First-principles data

GeH4 adsorbed on bare hexagonal La2O3(0001), coverage 0.83 per nm², intact / r2SCAN+rVV10 / adsorbate charge state from Bader charge analysis (net charge, electron gain negative) -0.01 e / ΔE_vac on adsorption -0.05 eV
Hf(NEtMe)4 adsorbed on bare In0.5Ga0.5As(110), molecularly adsorbed at 0.51 per nm² / r2SCAN+rVV10 (remark: the alloy is an ordered stand-in) / adsorbate charge state from Bader charge analysis (net charge, electron gain negative) 0.09 e / ΔE_vac on adsorption -0.97 eV
O₂ on clean, adsorbate-free zinc-blende ZnS(110), molecularly adsorbed at 0.82 per nm² / r2SCAN+rVV10 / adsorbate charge state from Bader charge analysis (net charge, electron gain negative) -0.02 e / ΔE_vac on adsorption -0.12 eV / unsigned net spin moment of the adsorbate by Hirshfeld population analysis 1.95 Bohr magnetons
AlH3(N(CH3)3) adsorbed on Al-terminated γ-TiAl(110) precovered with 3.7 CH3CH(CH3)O per nm², slab area 1.37 × 10⁻¹⁴ cm² per cell / rev-vdW-DF2 (remark: the layer rearranges into a higher form than its reference, and a lower one may exist; it may split as it lands; the search may have missed a lower arrangement of the layer) / sum of net atomic Bader charges over the adsorbate -1.11 e / adsorption-induced work function change -0.50 eV / harmonic ν_max of the adsorbate 3070 cm⁻¹
C₂H₅ on Rh(111) in the presence of preadsorbed acac (1.9 ligands/nm²), 1.57 nm² cell, acac: acetylacetonate / rev-vdW-DF2 / sum of net atomic Bader charges over the adsorbate -0.08 e / adsorption-induced work function change -0.05 eV / harmonic ν_max of the adsorbate 3004 cm⁻¹
CH3NCH2 adsorbed on Si-terminated Mo3Si(110) precovered with 8.9 C per nm², 1.35 nm² cell / rev-vdW-DF2 (remark: the surface itself rearranges; may include a further rebuilding of the surface) / sum of net atomic Bader charges over the adsorbate -0.98 e / adsorption-induced work function change -0.19 eV / harmonic ν_max of the adsorbate 2989 cm⁻¹
H₂O on PF₃/Ru(0001) at a precoverage of 2.9 PF₃/nm², slab area 1.02 × 10⁻¹⁴ cm² per cell / rev-vdW-DF2 / sum of net atomic Bader charges over the adsorbate 0.07 e / adsorption-induced work function change -0.40 eV / harmonic ν_max of the adsorbate 3653 cm⁻¹
TaCl₅ adsorbed on the bare (111) facet of Al, molecularly adsorbed at 0.91 per nm² / r2SCAN+rVV10 (remark: some Bader basins are ill defined) / adsorbate charge state from Bader charge analysis (net charge, electron gain negative) -1.88 e
adsorbed P(CH₃)₂ on θ-CuAl₂(101) with mixed Al/Cu termination / rev-vdW-DF2 / sum of net atomic Bader charges over the adsorbate -0.46 e / ΔΦ (after minus before adsorption) at one adsorbate per 1.41 nm² -0.52 eV / harmonic ν_max of the adsorbate 3019 cm⁻¹
ZrCp(NMe2)3 adsorbed on GaN(0001), with NH2 on three in four of the top Ga atoms and NH3 on the rest, molecularly adsorbed at 0.95 per nm² / r2SCAN+rVV10 (remark: the slab has an unscreened polarization field) / adsorbate charge state from Bader charge analysis (net charge, electron gain negative) -0.01 e / ΔE_vac on adsorption -0.12 eV
SiHN(C(CH₃)(NCH₃))(CH₃) at the Co/Si-terminated CoSi₂(110) surface / rev-vdW-DF2 / sum of net atomic Bader charges over the adsorbate -0.94 e / ΔΦ (after minus before adsorption) at one adsorbate per 1.21 nm² -0.77 eV / harmonic ν_max of the adsorbate 3011 cm⁻¹
N₂O over fluorinated c-In₂O₃(111) (bixbyite, 3.4 F_br per nm²), molecularly adsorbed at 0.56 per nm² / r2SCAN+rVV10 / adsorbate charge state from Bader charge analysis (net charge, electron gain negative) 0.01 e / ΔE_vac on adsorption -0.15 eV